First-principles data

* tetragonal BaWO<sub>4</sub>, substitutional silver impurity at the tungsten site, substitution level 1/8: r²SCAN calculated max. energy gap near E<sub>F</sub> 2.053 eV
* tetragonal ZrTaSi(100) slab in P4/nmm, no. 129, slab thickness = 7.6 Å: HISS (remark: doubtful: it includes the strain energy of another functional's geometry) surface energy 2.77 J/m2
* rhombohedral Bi, lead at a substitutional site, substitution level 1/32: rSCAN (remark: doubtful) substitution energy E<sub>sub</sub> 0.27 eV
* AgAuCuSn, (010) film, about 9 Å thick (on the ordered crystal's own axes), with Pd for the outermost Ag: HSE work function Φ 4.69 eV
* rhombohedral β-CuCNS: r²SCAN calculated max. energy gap near E<sub>F</sub> 2.394 eV, calculated energy of the lowest unoccupied state relative to the highest occupied state 2.394 eV [measured: optical gap 3.6 eV (β, p-type, absorption edge at 345 nm, diffuse reflectance)]
* tetragonal ordered Zr<sub>3</sub>In<sub>0.75</sub>Ga<sub>0.25</sub> in P4/mmm, no. 123, neutral vacancy on the indium sublattice (site 2 of 2), 32-site supercell: mBEEF density of electronic states g(E) within roughly 0.4 eV on either side of the Fermi level 0.975 states/eV per atom
* trigonal BaAl<sub>2</sub>Ti<sub>2</sub>O<sub>8</sub> in P-3, no. 147: GGA-PBEsol lowest optical-branch frequency at the BZ center (negative for an imaginary mode) 81.76 cm-1
* TaMoS4 in R3m, neutral S vacancy (site 2 of 4), 24-atom cell: r²SCAN+D3(BJ) density of electronic states g(E) within roughly 0.4 eV on either side of the Fermi level 0.200 states/eV per atom
* trigonal Sr<sub>6</sub>PdNi in P-31c, no. 163, neutral nickel-on-palladium antisite defect, 32-site supercell: rMS-RPBEl (remark: doubtful) net magnetic moment of the simulation cell (spin only) 0.445 μB, largest local spin magnetic moment μ<sub>spin</sub> 0.009 μB
* Mg5Bi in P-62m, (10-10) surface, 19.2 Å film: AM05 density of electronic states g(E) within roughly 0.2 eV on either side of the Fermi level 0.492 states/eV per atom
* InGaAlSb3 in Cm: HSE calculated max. energy gap near E<sub>F</sub> 0.946 eV, calculated energy of the lowest unoccupied state relative to the highest occupied state 0.946 eV
* RuCo4Ni in Amm2, (110) surface, 4.3 Å film: GGA-PBEsol density of electronic states g(E) within roughly 0.2 eV on either side of the Fermi level 1.581 states/eV per atom, spin polarisation in the vicinity of the Fermi level -30.50 %, largest local spin magnetic moment μ<sub>spin</sub> 1.906 μB